We ran MACE-MPA-0 (machine-learned potential) on a neutral germanium-on-bismuth antisite (GeBi) (site 2 of 2) in Bi4GeTe7 (P-3m1) (36-atom supercell, referenced to the pure elements) (remark: doubtful: it includes the strain energy of another functional's geometry) and found that its energy of formation is 0.37 eV.
We ran PET-OMat-S (machine-learned potential) on a neutral vacancy on the tungsten sublattice (VW) (next to 4 Ge and 6 Si) in GeNbSi3W (Pm) (24-atom supercell, referenced to the pure elements) and found that its energy of formation is 3.62 eV.
When a neutral vacancy on the oxygen sublattice (v_O) (next to 2 Ti and 1 V) in HfO8Ti2V (P2/m) (24-atom supercell, referenced to the pure elements) is calculated with PBEsol, the energy of formation is 4.65 eV.
When a neutral vacancy on the phosphorus sublattice (VP) (3-fold site) in Au2P3 (C2/m) (Au-rich environment, 30 atoms per supercell) is calculated with LAK (remark: doubtful: it includes the strain energy of another functional's geometry), the energy of formation is 1.57 eV.
When a neutral Ge-on-Si antisite (next to 1 Ge and 3 Sn) in Si3Ge2Sn (P3m1) (24-atom cell, from the pure elements) is calculated with r2SCAN (remark: doubtful: it includes the strain energy of another functional's geometry), the energy of formation is -0.09 eV.
We ran PBEsol on a neutral vacancy on the chlorine sublattice (VCl) in AsCl3Sr3 (Pm-3m) (28-atom supercell, referenced to the pure elements) and found that its energy of formation is 4.55 eV.
We ran LDA on a neutral indium-on-antimony antisite (InSb) in As3In2Sb (P-6m2) (24-atom supercell, referenced to the pure elements) and found that its energy of formation is -0.32 eV.
We ran SevenNet-l3i5 (machine-learned potential) on neutral hydrogen at an interstitial site (H_i) in O8Ti3Zr (C222) (36-atom supercell, referenced to the pure elements) and found that its energy of formation is 0.05 eV.
When neutral fluorine at an interstitial site (F_i) in Ge5Sn3 (R3m) (Ge-rich environment, 32 atoms per supercell) is calculated with PBE (remark: doubtful: it includes the strain energy of another functional's geometry), the energy of formation is -2.15 eV.
We ran LDA on a neutral Se-on-Pb antisite in rock-salt PbSe (Fm-3m) (32-atom cell, Pb-rich) and found that its energy of formation is 3.30 eV.
When a neutral vacancy on the zinc sublattice (VZn) in ordoñezite (O6Sb2Zn) (36-atom supercell, referenced to the pure elements) is calculated with WC (remark: doubtful: it includes the strain energy of another functional's geometry), the energy of formation is 6.87 eV.
When neutral lithium at an interstitial site (Li_i) in phenacite-type Ge3N4 (N-rich environment, 28 atoms per supercell) is calculated with PBE+D3(BJ) (remark: doubtful: it includes the strain energy of another functional's geometry), the energy of formation is 0.56 eV.